InGaZnO4 in the amorphous state, O atom (bonded to 1 In and 3 Zn; 2.95 Å from the defect) at an O vacancy holding one H (charge +1; as H on metal; the missing O was bonded to 2 Ga and 1 Zn; nearest metals Ga at 1.8 Å, Zn at 2.0 Å, Ga at 2.8 Å, Zn at 3.2 Å and In at 3.3 Å); r2SCAN (remark: such values missed their lab check; a learned potential made the glass; the sign means little, as η is near 1); ¹⁷O C_Q 2.09 MHz; quadrupolar asymmetry 0.99